Computed values

Formula; Case; Method; Remark; Result
CH₃N_ad → CH₂N_ad + H_ad on Al-terminated γ-TiAl (110); -; optB88-vdW//rev-vdW-DF2; not checked against measurements; surface reaction energy ΔE, each adsorbate in its own cell -0.20 eV
pseudomorphic Al film on Pt(100); 2 ML; r2SCAN+rVV10; -; "WF 4.68 eV; nearest-neighbour distance between first-layer atoms and substrate Pt atoms 2.57 Å; Bader charge per atom in the first layer 1.43 e; absolute Hirshfeld spin moment per atom of the top layer 0.00 Bohr magnetons"
InGaZnO₄ in the amorphous phase; "In atom (bonded to 5 O and 1 H; to 6 O without the defect; 2.06 Å from the defect) at interstitial H (charge -1; as H on metal; nearest metals Ga at 1.6 Å, In at 2.1 Å, In at 2.7 Å, Zn at 3.3 Å and In at 3.4 Å)"; DFT (r2SCAN); "not checked against measurements; a learned potential made the glass; usually not the lowest form at this charge; without the cell's charged background, about 0.2 eV higher per unit of positive charge; with the core hole its sign may differ"; "In 1s binding energy shift in the initial-state approximation, relative to the In mean in the pristine film 0.31 eV; initial-state In 1s core-level binding energy shift relative to the same atom in the defect-free structure -0.08 eV"
bare Mo(110); "reaction [C2H5O]* + Mo(CO)6 → [C2H5O]Mo(CO)5* + CO at a full inhibitor layer of ethanol (bound by EtOH → C2H5O* + ½ H2; 5.9 per nm²), 1.54 nm² cell, gas at 10 Pa"; transition-state theory on rev-vdW-DF2//r2SCAN+rVV10; "not checked against measurements; from a constrained structure, not a true saddle; the separated products may be too high; the top may be a constrained point on the way into the layer; with estimated vibrations"; "common logarithm of the net per-site reaction rate in s⁻¹ at 150 °C, competition from other reactions ignored -23.7; common logarithm of the net per-site reaction rate in s⁻¹ at 250 °C, competition from other reactions ignored -19.8; common logarithm of the net per-site reaction rate in s⁻¹ at 350 °C, competition from other reactions ignored -17.1"